Computed values

crystal & space group & method & negative of the RPA formation enthalpy per unit volume [kJ/cm³] \\
\hline
LiZn$_{2}$ScS$_{4}$ & P3m1, No. 156 & derived from r2SCAN and from the RPA on formation and cohesion (on r2SCAN's orbitals) & 12.14 \\